gas-phase abstraction MoH2Cp2 + F → MoHCp2 + HF; PBE0-D3(BJ)//ωB97X-D3(BJ) (remark: the same calculation in ωB97M-V missed its lab check on activation energies); ΔH‡(298 K) relative to separated reactants on the doublet surface: -190.6 kJ/mol
gas-phase oxygen transfer Pt(acac)2 + N2O → PtO(acac)2 + N2, acac: acetylacetonate; PBE0-D3(BJ)//ωB97X-D3(BJ) (remark: the same calculation in ωB97M-V missed its lab check on activation energies; a far lower saddle may exist); singlet TS enthalpy relative to isolated reactants (T = 298 K): 205.2 kJ/mol
gas-phase proton-transfer reaction InH2Cl + H2 → InH3 + HCl; CCSD(T)//ωB97X-D3(BJ) (remark: the same calculation in ωB97M-V missed its lab check on activation energies; its basis overbinds saddles with such heavy atoms, so the barrier is probably too low); singlet TS enthalpy relative to isolated reactants (T = 298 K): 123.6 kJ/mol
the gas-phase oxidative addition RuCl4 + H2O → RuH(OH)Cl4; PBE0-D3(BJ)//ωB97X-D3(BJ) (remark: the same calculation in ωB97M-V missed its lab check on activation energies; the saddle lies below the product; a ground state's spin is unsure; spin-contaminated); activation enthalpy at 298 K relative to the separated reactants on the triplet surface: 233.4 kJ/mol
gas-phase ligand exchange WH2Cp2 + SiH3N(CH3)2 → WH(N(CH3)2)Cp2 + SiH4; PBE0-D3(BJ)//ωB97X-D3(BJ) (remark: not checked against measurements; part of the path wasn't followed, so the barrier may be higher); singlet TS enthalpy relative to isolated reactants (T = 298 K): 224.5 kJ/mol
gas-phase ligand exchange Ti(N(CH3)2)2Cl2 + Si2H6 → TiH(N(CH3)2)Cl2 + CH3N(CH3)SiH2SiH3; r2SCAN-D4//ωB97X-D3(BJ) (remark: not checked against measurements; the saddle lies below the separated products); singlet TS enthalpy relative to isolated reactants (T = 298 K): 48.9 kJ/mol
gas-phase ligand exchange between Al(CH3)2Cl and SiH(CH3)3 to form AlH(CH3)Cl and Si(CH3)4; CCSD(T)//ωB97X-D3(BJ) (remark: not checked against measurements); singlet TS enthalpy relative to isolated reactants (T = 298 K): 96.4 kJ/mol
gas-phase proton-transfer reaction Ti(CH3O)F3 + CH3OH → Ti(CH3O)2F2 + HF; PW6B95-D3(BJ)//ωB97X-D3(BJ) (remark: the same calculation in ωB97M-V missed its lab check on activation energies; the saddle lies below the separated products); singlet TS enthalpy relative to isolated reactants (T = 298 K): 21.5 kJ/mol